Simulation summary

With HSE06, we obtain for an Al_Zr center in cubic barium zirconate a (2+/+) charge transition level above the VBM of 0.36 eV, a (2+/+) charge transition level below the CBM of 4.33 eV, a (+/-) charge transition level above the VBM of 0.95 eV and a (+/-) charge transition level below the CBM of 3.74 eV. With r2SCAN+rVV10, we obtain for the CaSr2SbN(1 0 0) surface in P4/mmm (terminated by a half-occupied layer of SrCaN, with SrSb beneath) a surface energy σ of 1.05 J/m².